Compound; Symmetry; Case; Theory; Result
defect chalcopyrite mercury gallium telluride; -; -; PET-OMAD-S (machine-learned potential); "shear modulus (VRH average) 17.21 GPa; VRH Young's modulus 43.07 GPa; C11 41.02 GPa; C12 18.30 GPa; C13 23.97 GPa; C33 48.10 GPa"
Ca2PCl; R-3m; -; PET-OMat-S (machine-learned potential); "shear modulus (VRH average) 19.90 GPa; VRH Young's modulus 49.95 GPa; C11 73.75 GPa; C12 22.57 GPa; C13 16.82 GPa; C33 51.99 GPa"
B1 barium sulfide; -; at 0.5 GPa; PBEsol; "shear modulus (VRH average) 26.44 GPa; VRH Young's modulus 67.23 GPa; C11 110.2 GPa; C12 18.33 GPa; C44 17.96 GPa"
cubic ordered AlAs0.75P0.25; P-43m; -; PET-OMAD-S (machine-learned potential); "shear modulus (VRH average) 37.09 GPa; VRH Young's modulus 94.75 GPa; ω_max(Γ) of the simulation cell 390.8 1/cm; formation energy referenced to the F-43m phases of AlAs and AlP 3.762 meV per atom; Poisson's ratio from the Hill-averaged bulk and shear moduli 0.277; empirically predicted hardness HV 5.601 GPa"